{"formula": "Zn substitution for Al at the (101)[010] symmetric tilt GB in CuAl2 (θ phase)", "case": "Al-site substitution, d = 1.6 Å from the GB plane, GB area per solute 0.92 nm²", "xc": "DFT (r2SCAN)", "remark": "not checked against measurements; a lower structure of the clean boundary exists", "segregation energy from a substitutional site in bulk CuAl2 (negative if bound) [eV]": -0.10}